- Si3≡C• dangling bond near the SiO2/4H-SiC(11-20) interface, depth 0.9 Å in 4H-SiC, interface 1: HSE06 (remark: one site in one model; this method failed its lab check) vertical 0-to--1 level measured from the valence band maximum of 4H-SiC 2.49 eV, relaxation energy after the vertical transition from charge 0 to -1 0.60 eV, vertical -1-to-0 level measured from the valence band maximum of 4H-SiC 1.27 eV, relaxation energy after the vertical transition from charge -1 to 0 0.62 eV, configuration-coordinate difference ΔQ between the 0 and -1 charge states 1.3 amu^½ Å